Mg3N2 (magnesium nitride) (R-3, #148); DFT-HSE06; computed direct band gap: 1.04 eV; vs observed: Mg3N2 (anti-bixbyite, Ia-3): band gap 2.8 eV